| compound | space group | case | theory | remark | result |
|---|---|---|---|---|---|
| NaBeP | P63/mmc | (0001) surface | r²SCAN | may be polar | surface energy 1.17 J/m2 |
| Ta₅Ge₃ | I4/mcm, No. 140 | - | derived from r²SCAN and from the RPA on formation and cohesion (on r²SCAN's orbitals) | - | formation energy difference (RPA − DFT) -0.012 eV/atom |
| aluminate sodalite Al₆Ca₄O₁₂S | - | - | diffusion Monte Carlo on cohesion (with LDA's fixed nodes, against r²SCAN) | - | DMC correction to the cohesive energy -0.05 eV/atom |
| MgPd4H4 | I4/m | (121) surface | r²SCAN | - | surface energy 0.83 J/m2 |